Simulation summary

r2SCAN molecular dynamics run on pristine tungsten (100) surface, one impact of a neutral 8 eV He atom, incident along the normal, on a line that passes 1.87 Å from W at the top and 1.94 Å from W at the top, slab at 0 K (remark: not checked against measurements; one trajectory, not a mean) finished: outgoing kinetic energy of the scattered helium projectile = 7.34 eV, ratio of outgoing to incoming kinetic energy for scattered helium = 91.7 %, exit angle of the scattered He from the surface normal = 26 deg, scattering angle of reflected He relative to the incident direction = 154 deg